DFT results

LAK on r²SCAN geometries predicts that an O atom (bonded to 1 In, 2 Ga and 1 Zn; 3.07 Å from the defect) at interstitial H (charge -1; as H on metal; nearest metals In at 1.8 Å, Ga at 1.9 Å, Ga at 2.5 Å, Ga at 2.8 Å and In at 3.8 Å) in InGaZnO4 quenched into the amorphous state at 3 K ps⁻¹ (remark: such values missed their lab check; a learned potential made the glass; usually not the lowest form at this charge; includes a lasting rearrangement of the glass) has a NQCC C_Q for ¹⁷O of -2.24 MHz.
HSE06 on r²SCAN geometries predicts that an O atom (bonded to 3 In and 1 Ga at 1.85 to 2.37 Å) in amorphous In-Ga-Zn oxide (In:Ga:Zn = 1:1:2) (defect-free, quenched sample 3) (remark: such values missed their lab check; a learned potential made the glass) has a NQCC C_Q for ¹⁷O of -3.42 MHz.
LAK on r²SCAN geometries predicts that an O atom (bonded to 2 In and 1 Ga; 2.74 Å from the defect) at an O vacancy (charge 0; the missing O was bonded to 1 In and 2 Ga; nearest metals Ga at 1.5 Å, In at 1.7 Å, Ga at 2.9 Å, In at 3.0 Å and Zn at 3.2 Å) in amorphous indium gallium zinc oxide with an atomic ratio of In:Ga:Zn = 4:2:3 (remark: such values missed their lab check; a learned potential made the glass) has a NQCC C_Q for ¹⁷O of 4.36 MHz.
HSE06 on r²SCAN geometries predicts that an O atom (bonded to 1 In and 4 Zn at 2.04 to 2.45 Å) in amorphous indium gallium zinc oxide with an atomic ratio of In:Ga:Zn = 3:1:2 (defect-free, quenched sample 4) (remark: such values missed their lab check; a learned potential made the glass) has a NQCC C_Q for ¹⁷O of -1.87 MHz.
r²SCAN with semicore states predicts that an O atom (bonded to 4 In at 2.11 to 2.34 Å) in amorphous In-Ga oxide (In:Ga = 3:1) (defect-free, quenched sample 4) (remark: such values missed their lab check; a learned potential made the glass) has a NQCC C_Q for ¹⁷O of 3.02 MHz.
r²SCAN with semicore states gives an O atom (bonded to 2 In and 1 Ga at 1.83 to 2.24 Å) in amorphous In-Ga-Zn oxide (In:Ga:Zn = 2:2:1) (defect-free, quenched sample 2) (remark: such values missed their lab check; a learned potential made the glass; the sign means little, as η is near 1) a NQCC C_Q for ¹⁷O of 3.71 MHz.
DFT (r2SCAN) gives an O atom (bonded to 1 In and 2 Ga; 2.46 Å from the defect) at interstitial H (charge -1; as a hydroxyl; nearest metals Ga at 2.5 Å, Ga at 2.6 Å, Ga at 2.9 Å, Ga at 3.0 Å and Zn at 3.2 Å) in amorphous In-Ga-Zn oxide (In:Ga:Zn = 1:2:1) (remark: such values missed their lab check; a learned potential made the glass; metals trap two of the electrons, and in HSE06 such forms are almost never as stable as charge +1) a NQCC C_Q for ¹⁷O of 4.52 MHz and a η (EFG) of 0.36.
DFT (r2SCAN) predicts that an O atom (bonded to 4 Ga at 1.90 to 2.11 Å) in non-crystalline Ga2O3 (defect-free, quenched sample 1) (remark: such values missed their lab check; a learned potential made the glass) has a NQCC C_Q for ¹⁷O of 1.81 MHz and a η (EFG) of 0.50.